First-principles data

GGA-PBEsol predicts that a (11-20)-oriented surface of InAl$_{2}$BAs$_{4}$ (space group R3m) (d$_{slab}$ = 7.9 Å) has an electron affinity of 4.2 eV.
HISS+SOC gives Sc$_{4}$CBiPb (space group Cmcm) (remark: doubtful: it includes the strain energy of another functional's geometry) a formation energy referenced to the I4/mmm phases of Sc$_{4}$CPb$_{2}$ and Sc$_{4}$CBi$_{2}$ of -3.989 meV atom⁻¹.
r²SCAN gives a (11-20)-oriented surface of AuIn$_{2}$Sn$_{2}$Sb (space group R-3m) (d$_{slab}$ = 8.1 Å) a specific surface energy of 0.4 J/m^2.
r2SCAN+D3(BJ) gives a 2D sheet of VSnSSe$_{3}$ (space group Pm) (2-layer-thick film) (remark: doubtful) a spin polarisation in the vicinity of the Fermi level of 56.11 %.
HSEsol predicts that TaIr8Al27 (space group C2/m) (middle pair) has a density of electronic states g(E) within roughly 0.4 eV on either side of the Fermi level of 0.147 states/eV per atom.
HSE predicts that a neutral Pd vacancy (site 2 of 3) in Sr2CaPd4Sb3 (space group P-4m2) (30-atom cell, from the pure elements) (remark: doubtful: it includes the strain energy of another functional's geometry) has a defect formation energy of 1.4 eV.
HSE predicts that a neutral vacancy on the copper sublattice (V$_{\mathrm{Cu}}$) (12-fold site) in Cu$_{2}$Si (space group P-62m) (27-site supercell) has a density of electronic states g(E) within roughly 0.4 eV on either side of the Fermi level of 0.207 states/eV per atom.
Stillinger-Weber (force field) predicts that Cd$_{4}$TeS$_{2}$Se (space group Cm) has a v$_{t}$ (polycrystal) of 2.400 km s⁻¹ and a Debye temperature from elastic constants of 262.6 K.
GGA-PBEsol predicts that the (001) surface of Mg5Pd6Sn (space group P2/m) (13.2 Å film) has a specific surface energy of 1.3 J/m^2.
BEEF-vdW predicts that InHf$_{3}$Zr$_{2}$N$_{4}$ (space group Cm) has a density of electronic states g(E) within roughly 0.4 eV on either side of the Fermi level of 0.511 states/eV per atom and a formation energy referenced to the C2/m phases of InHf$_{5}$N$_{4}$ and InZr$_{5}$N$_{4}$ of -7.065 meV atom⁻¹.
rVV10 gives FeCuO (space group P4/nmm) (remark: not the ground state) a volume of 11 Å³/atom.
r²SCAN gives a (10-10)-oriented surface of Mg$_{2}$Ga (space group R32) (d$_{slab}$ = 9.2 Å) a specific surface energy of 0.7 J/m^2.
r2SCAN+rVV10 gives a molybdenum-on-tungsten substitution (Mo$_{\mathrm{W}}$) in WIrO$_{6}$ (space group Fm-3m) (1/4 substitution) (remark: doubtful: the cells may be in different spin or electronic states, so their differences needn't come from the stated change) a substitution energy of 0.6 eV.
HSE predicts that a neutral vacancy on the germanium sublattice (V$_{\mathrm{Ge}}$) (site 4 of 10) in Ge$_{10}$Si$_{5}$C (space group P1) (32-site supercell) has a density of electronic states g(E) within roughly 0.4 eV on either side of the Fermi level of 0.084 states/eV per atom.
r²SCAN predicts that a (10-10)-oriented surface of Ca$_{3}$STe$_{2}$ (space group P6$_{3}$/mmc) (d$_{slab}$ = 3.7 Å) has a specific surface energy of 0.7 J/m^2.
GGA-PBEsol predicts that an indium-on-magnesium substitution (In$_{\mathrm{Mg}}$) in MgLa$_{2}$CBi (space group P4/mmm) (1/6 substitution) has a density of electronic states g(E) within roughly 0.4 eV on either side of the Fermi level of 0.463 states/eV per atom.